Computed values

According to PBEsol, the band of the O-H stretch of weakly hydrogen-bonded OH bonded to Si (2 modes per cell) at the reacting site before the step O-SiMe3* + [AlMe2(OiPr)]2 → O-Al2Me3(OiPr)2* + SiMe4 (earlier: SiMe3(NMe2) binds at O-H and loses NMe2 as HNMe2) on α-cristobalite SiO2(101) with 4.9 single silanols per nm² (1.6 nm² cell) (remark: not checked against measurements) has an IR band intensity per simulation cell (electric field along the surface normal) of 1.7 km/mol.